Simulation summary

formula; case; functional; remark; quadrupole coupling C_Q of ¹¹⁵In [MHz]
amorphous InGaZnO4 (cooled at 3 K/ps); "In atom (bonded to 5 O and 1 H; to 6 O without the defect; 2.03 Å from the defect) at an O vacancy holding one H (charge +1; as H on metal; the missing O was bonded to 1 In and 2 Ga; nearest metals Ga at 1.5 Å, Ga at 2.0 Å, In at 2.5 Å, In at 3.2 Å and Ga at 3.6 Å)"; HSE06 on r2SCAN geometries; "such values missed their lab check, which had only other elements; a learned potential made the glass; includes a lasting rearrangement of the glass"; -235